RuO<sub>4</sub> on NH-terminated θ-TaN(0001), a complete NH layer occupying the next N sites, molecularly adsorbed at 1.12 per nm² by r2SCAN+rVV10 (remark: an idealized termination; a bond of the surface opens) → shortest O_ads–Ta_surf bond distance 1.92 Å, shortest donor-H-to-acceptor distance in N-H···O hydrogen bonds from the surface 1.91 Å, largest change in ruthenium-oxygen bond length on adsorption 0.270 Å